First-principles data

Within PET-MAD corrected by r2SCAN, by classical dynamics, Bi1 F7 Pb2 (Cm, #8) (element: F, temperature: 800, vacancies: 0) is found to have a log₁₀ F tracer diffusivity (or upper bound) in the defect-free crystal at 800 K from MD with a DFT-corrected potential of -4.88 cm²/s, a logarithm of the fluorine ion conductivity (or its upper limit) in the pristine crystal at 800 K of 0.43 log₁₀ of S/cm and an activation energy of fluorine self-diffusion in the defect-free crystal from molecular dynamics with a DFT-corrected interatomic potential of 0.27 eV.